DFT-r2SCAN gives a Hf2S3(010) slab in C2/m (film 21.2 angstroms in thickness) a work function of 3.94 eV. DFT-r2SCAN predicts that Co substituting for Rh in Y3IrRhPtZn3 in P3 (1 in 6) has a lattice constant a of 7.143 Å, a lattice constant c of 3.866 Å, a mean distance from the doped site to its 9 nearest neighbours of 2.638 Å and a change in volume per atom of -0.474 %.